Computed values

amorphous InGaZnO4 (cooled at 3 K/ps), O atom (bonded to 2 In and 2 Zn; 3.31 Å from the defect) at interstitial H (charge -1; as H on metal; nearest metals Ga at 1.6 Å, In at 2.1 Å, Zn at 2.6 Å, Zn at 3.2 Å and Zn at 3.3 Å)
functional: LAK on r²SCAN geometries
remark: such values missed their lab check; a learned potential made the glass; usually not the lowest form at this charge; includes a lasting rearrangement of the glass
¹⁷O quadrupole coupling constant (C_Q): 2.98 MHz